Simulation summary

- Ti₃O₃N₂ (Cm): r2SCAN (remark: without LO-TO splitting) top zone-centre optical mode 828 cm⁻¹
- InTa3O9 (P21/m): r2SCAN (remark: has imaginary modes; without LO-TO splitting) top zone-centre optical mode 962 cm⁻¹
- Mn₃K₂Cl₈ (C2/m): r²SCAN+U+rVV10 (remark: without LO-TO splitting) top zone-centre optical mode 257 cm⁻¹
- HfCaSi₂O₇ (C2): r2SCAN (remark: without LO-TO splitting) top zone-centre optical mode 1032 cm⁻¹